r2SCAN run on amorphous In-Ga oxide (In:Ga = 2:1), H atom (neighbours In at 1.94 Å (which has 5 O), In at 1.94 Å (5 O); nearest O at 2.52 and 2.60 Å) at an O vacancy holding one H (charge +1; as H on metal; the missing O was bonded to 3 In and 1 Ga; nearest metals In at 2.1 Å, Ga at 2.1 Å, In at 2.4 Å, In at 2.6 Å and In at 3.3 Å) (remark: such values missed their lab check, which had only other elements; a learned potential made the glass) finished: electric quadrupole coupling constant C_Q of the ²H nucleus = 0.036 MHz, quadrupole asymmetry parameter η = 0.89
RPBE run on aluminum nitride (space group P6_3mc), ordered alloy with Be substituting for 1 of 8 Al atoms, wurtzite phase, neutral Al7BeN8 cell with P3m1 symmetry, sheared on the (10-10) plane in the [-12-10] direction, all other stresses relaxed to zero finished: true shear stress at a shear strain of 21% = 15.2 GPa, true shear stress at a shear strain of 23.3% = 15.5 GPa, true shear stress at a shear strain of 24.5% = 15.3 GPa, true shear stress at a shear strain of 26.2% = 14.9 GPa, true shear stress at a shear strain of 28% = 13.9 GPa
r²SCAN-D4//ωB97X-D3(BJ) run on WF2(NH2)⁺ formation from gas-phase WF3(NH2) (e⁻ + WF3(NH2) → WF2(NH2)⁺ + F + 2e⁻) (remark: not checked against measurements; a ground state's spin is unsure) finished: thermochemical threshold at 0 K = 12.93 eV
r²SCAN-D4//PBE0-D3(BJ) run on the gas-phase reaction Os(PF3)4 → Os(PF3)3 + PF3 (remark: this method missed its lab check; a ground state's spin is unsure) finished: BDE_298 = 229.4 kJ/mol
LDA run on Ba-site-substituted BaTiO3 in the perovskite structure (4 Ca per 8 f.u.), orthorhombic Pmm2, single special quasirandom structure, stress-free, pseudocubic axes a ≤ b ≤ c (remark: not checked against measurements; the perovskite cell's tilts and polarity may come from its cation order; includes local shifts around the defects) finished: average polar displacement of Ti along a = 0.000 angstrom, average polar displacement of Ti along b = 0.000 angstrom, mean polar off-centring of titanium along the c axis = 0.186 angstrom
r2SCAN run on amorphous InGaZnO4 of low density (5.53 g/cm³), Zn atom (neighbours O at 1.80, 1.82 and 2.12 Å; nearest metal Zn at 2.80 Å; 2.61 Å from the defect) at an O vacancy (charge +1; the missing O was bonded to 2 Ga and 2 Zn; nearest metals Zn at 1.8 Å, Ga at 2.1 Å, Ga at 2.4 Å, Zn at 2.6 Å and Ga at 3.1 Å) (remark: not checked against measurements; a learned potential made the glass; the isotropic part lacks core polarization; this form is never the stable one in HSE06) finished: ⁶⁷Zn isotropic hf coupling = -7.2 MHz, zinc-67 principal hyperfine parameter A of smallest magnitude = -6.6 MHz, ⁶⁷Zn HFC tensor principal value of intermediate magnitude = -6.7 MHz, ⁶⁷Zn hyperfine coupling Azz (largest-magnitude principal value) = -8.2 MHz
harmonic transition-state theory on r²SCAN+rVV10//rev-vdW-DF2 run on O atom transfer from adsorbed HCO to the Al-terminated RuAl(100) surface, leaving CH* (remark: the same calculation in rev-vdW-DF2 missed its lab check on barriers) finished: log10 of the forward rate constant in s⁻¹ at 200 °C = 8.3, log10 of the forward rate constant in s⁻¹ at 300 °C = 9.2, log10 of the forward rate constant in s⁻¹ at 400 °C = 9.8, log10 of the backward rate constant in site⁻¹ s⁻¹ at 300 °C and unit coverages = 3.2
CCSD(T) with measured sublimation enthalpies run on the reaction MoOCl4(g) + 2 CH3CH2OH(g) → Mo(s) + 2 CH3CHO(g) + 1/2 O2(g) + 4 HCl(g) finished: enthalpy change of the reaction at 298 K = 3.13 eV
PBEsol run on HfO2 in the polar orthorhombic Pca2_1 phase, (101)-oriented film at +1% biaxial strain, lowest unconstrained polarization-switching path found for 32 formula units (remark: not checked against measurements) finished: activation barrier for ferroelectric switching = 64.1 meV per formula unit
RPBE run on C substituting for Si at the coincidence interface of Si-terminated CoSi2(111) with N-terminated WC-type TaN(0001), one solute atom per 0.86 nm², matched at 7:12 surface cells, rotated by 10.9°, TaN strained by -2.2% and -2.2% (remark: the same calculation in r2SCAN missed its lab check; an idealized interface, with no sites tried inside the TaN; a lower structure may exist; the clean interface may be only metastable; the conductor would break within itself first; the fracture surfaces are metastable) finished: ΔW_sep per solute atom (Rice-Wang), solute on the CoSi2 fracture surface, negative for embrittlement = 0.23 eV
r²SCAN+rVV10 run on wz-Al0.67Sc0.33N with a cation-site La concentration of 8.33%, (0001)-oriented film at -2% biaxial strain, single Al28Sc16La4N48 special quasirandom structure finished: effective coordination number of Al = 4.0, mean Al bond length = 1.904 angstrom, effective coordination number of Sc = 4.0, mean Sc bond length = 2.079 angstrom, effective coordination number of La = 4.0, mean La bond length = 2.323 angstrom
rev-vdW-DF2 run on the reaction CCHCHC(CH)CHC* → CCHCHC(C)CHC* + H* on Ru(0001) (remark: not checked against measurements) finished: ΔEr (each adsorbed species calculated separately) = -0.23 eV
PBEsol run on Mg-Ti co-doped wurtzite GaN with 8.33% Mg and 8.33% Ti on the cation sites, fully relaxed, single Ga40Mg4Ti4N48 SQS (remark: not checked against measurements) finished: a lattice parameter = 3.209 angstrom, unit-cell edge c = 5.183 angstrom
PBEsol ΔSCF on r²SCAN+rVV10 geometries run on gaseous gallium monochloride (GaCl), Ga atom (bonded to Cl), isolated molecule (remark: its lab check passed, but lacked some of these elements; its calibration, in a metal, may not carry over) finished: Ga 2p3/2 XPS binding energy on the vacuum scale with single-line experimental calibration = 1125.31 eV
HSE06 run on zinc-blende InP (space group F-43m), vacancy on In's site, charge -3 (remark: from a small supercell, whose images affect the defect strongly; a lower structure may have been missed; this charge state may not be the stable one) finished: radial distance r from the vacancy site to each of the 4 nearest P atoms = 2.29 angstrom
PBEsol + Landauer transport run on Sc at the Σ5 (210)[001] symmetric tilt grain boundary in fcc Ir, substituting for Ir, 6.05 solute atoms per nm² (remark: the same calculation in r2SCAN missed its lab check on pure metals' clean boundaries; may not be converged) finished: excess specific resistance relative to the clean boundary = 0.44 fΩ m², RA = 0.888 fΩ m², average electron reflection coefficient = 64.7 %, Landauer conductance divided by cross-sectional area = 0.7287 ×10¹⁵ S/m²
PBE0-D3(BJ) run on the gas-phase reaction GaMe2(NMe2) → GaMe(NMe2) + Me finished: r(Ga-C), leaving ligand, reactant geometry = 1.957 angstrom, cumulative Wiberg-Mayer bond order of the leaving ligand to the remaining fragment = 0.89, relaxed force constant of the breaking bond = 234 N/m, q_Bader(LG), reactant (LG = leaving group) = -0.42 e, electronic dissociation energy to frozen fragments = 363 kJ/mol
ωB97M-V//ωB97X-D3(BJ) run on the gas-phase dissociative ionization e⁻ + MnH2 → MnH + H⁺ + 2 e⁻ (remark: not checked against measurements; a ground state's spin is unsure) finished: thermochemical threshold at 0 K = 16.52 eV
scalar-relativistic ωB97M-V run on an isolated pair of neutral Zn and Lu atoms, lowest electronic state found, classical scattering by the repulsive part of the potential, by centre-of-mass energy (remark: not checked against measurements) finished: elastic momentum-transfer cross section Qm at 100 eV = 4.34 Å², elastic momentum-transfer cross section Qm at 300 eV = 2.75 Å², elastic momentum-transfer cross section Qm at 1000 eV = 1.58 Å², elastic momentum-transfer cross section Qm at 3000 eV = 0.890 Å²
r²SCAN on HSE06 geometries run on diamond-cubic Ge (space group Fd-3m), interstitial Ge, at the measured lattice, charge +1, spin 1/2, about Cs symmetry, nucleus: Ge with 4 Ge at 2.41 to 2.44 Å, 7.33 Å from the atom with the most spin (remark: this charge is never the stable one) finished: spin density integrated over the atom's Voronoi cell = 0.029 electrons
HSE06 run on A15 V3Sb, r2SCAN-optimized geometry (remark: this method found a gap on its coarse mesh, which may be false) finished: ballistic conductance per unit area across the (001) plane = 0.153 ×10¹⁵ S/m², ballistic conductance per unit area across the (110) plane = 0.161 ×10¹⁵ S/m², ballistic conductance per unit area across the (111) plane = 0.163 ×10¹⁵ S/m²
r2SCAN run on F occupying the oxygen site in amorphous 2:1:3 In-Ga-Zn oxide, at an O site originally bonded to Ga at 1.84 Å, Zn at 2.00 Å, Ga at 2.15 Å, In at 2.18 Å (remark: a learned potential made the glass; not checked against measurements; one site in one model; in a larger cell the conduction band may take its electrons) finished: E_CBM - E(+/−) = -0.69 eV
r²SCAN+rVV10//rev-vdW-DF2 run on Al(CH3CH(CH2)CH3)(iPr-amd) adsorbed on Al/Co-terminated CoAl(110), iPr-amd: N,N'-diisopropylacetamidinate (remark: the same calculation in rev-vdW-DF2 missed its lab check; the slab's lower magnetic state isn't used) finished: ΔEf [Al(s), CH4(g), NH3(g), H2(g) reference] = 7.01 eV
optB88-vdW//r²SCAN+rVV10 run on amorphous TiO2 surface bearing 4.1 OH groups per nm², reaction [C2H5O]* + HfCl4 → Cl* + [C2H5O]HfCl3 at a full inhibitor layer of ethanol (bound by EtOH + OH* → C2H5O* + H2O; 4.1 per nm²), slab cell with a surface area of 1.46 nm² (remark: not checked against measurements; one patch of a glass that a learned potential made) finished: overall reaction energy, separated reactants to separated products = -0.02 eV
HSE06 run on V_O in a-In-Ga-Zn-O (In:Ga:Zn = 2:3:1), 174-atom model no. 3, EF = E_CBM, chemical potential from ½O2 (remark: a learned potential made the glass; not checked against measurements) finished: E_form,min + E_mig (long-range), charge +2 = 3.71 eV
RPBE//PBE0-D3(BJ) run on gas-phase reaction cyclo[CH(CH2CH3)CH2CH2CH2CH2CH2] → cyclo[C(CHCH3)CH2CH2CH2CH2CH2] + H2 (remark: not checked against measurements) finished: 298 K enthalpy of reaction = 89.4 kJ/mol
rev-vdW-DF2 run on antiparallel HfSe2 homobilayer with the stacking sequence AbC CbA, P⊥ = 8 GPa, sites bottom → top, anions uppercase (remark: not checked against measurements; sensitive to the choice of valence shells) finished: enthalpy difference ΔH with respect to the AbC AcB stacking order = 350.33 meV per unit cell, spacing of the atomic planes bounding the van der Waals gap = 3.043 angstrom
one-shot HSE06 on r²SCAN+rVV10 orbitals and geometries run on a free-standing (110) film of 2 cation layers cut from tetragonal (P42/nmc) Hf0.5Zr0.5O2, indexed on a 3.6 × 3.6 × 5.2 Å cell, Hf and Zr in alternate planes, with 2 × (O replaced by 2 F) on each face per 26 Å² cell (remark: not checked against measurements; the film left that phase as it relaxed, and what it became depends on the search; the k-mesh can miss a band edge) finished: IP (average of both sides) = 8.59 eV, EA (average of both surfaces) = 2.62 eV, calculated bandgap (counting any surface states) = 6.0 eV
r²SCAN+rVV10 run on amorphous SiOC (9 at.% C, no H, modeled as Si42C10O64), reaction Si-O + HCl → Si-Cl + H-O of one molecule with one Si-O bond, at one 1.68 Å bond in a bridge with Si–O–Si angle 125°, chosen for an energetically low product, nearest neighbours 3 O and 1 C for the attacked Si and 2 Si for the leaving O (remark: barely checked against measurements; the glass is a bond-switching model; probably about 0.2 eV too low, to judge by coupled cluster on molecules) finished: TS energy (relative to the isolated molecule and bare glass) = 0.22 eV, reaction barrier measured from the molecule's most stable state beside the bond = 0.71 eV
rev-vdW-DF2 run on Cl atom transfer from adsorbed MoO2Cl2 to the Si-terminated Mo5Si3(110) surface, leaving MoO2Cl* (remark: this method missed its lab check; the barrier may be too low, as DFT didn't follow the whole path; it probably has a faster way to split) finished: Ea from the adsorbed reactant = 0.53 eV, apparent activation barrier, referenced to the gas-phase reactant = -2.13 eV
r²SCAN+rVV10//rev-vdW-DF2 run on CH3C/Rh(211), lateral cell area: 1.07 nm² (remark: a forced packing, past saturation; the slab's lower magnetic state isn't used) finished: ΔEf per adsorbate at 12.2 nm^-2 vs. CH4(g) and H2(g), mean = 2.20 eV
r2SCAN run on GaN (space group P63mc), interstitial Mg at the threading screw (c-type) dislocation, Burgers vector [0001], line along [0001], lowest core structure found, one defect per 10.4 Å of line finished: dNN(Mg) at the dislocation core, q = 0 = 1.98 angstrom, Löwdin charge on Mg at the dislocation core in charge state 0 = 1.67 e, distance from the dislocation core center to the most stable site, q = 0 = 2.3 angstrom, excess Voronoi volume of its most stable site in the clean dislocation core, for charge state 0 = 0.6 %